First-principles data

[rev-vdW-DF2] TS for F penetration into the Al/Co-terminated CoAl(110) surface, the most weakly bound atom of an adsorbed layer of 4.4 F atoms/nm² (3 per cell), with the others left on the surface, between its most stable site up to 2.15 Å deep and that 2.15 to 4.3 Å deep (remark: the saddle leads to a state with a displaced host atom): vibrational wavenumber of F in the frozen host (lower of two modes normal to the path) = 246 cm⁻¹, upper transverse-mode frequency of fluorine in the rigid-lattice approximation = 603 cm⁻¹